First-principles data

PBEsol gives monoclinic Fe$_3$CoMn$_2$ [C2/m, No. 12] (remark: doubtful) a shortest Fe nearest-neighbour distance of 2.424 Å and a distance from Fe to its farthest first-shell neighbor of 2.473 Å.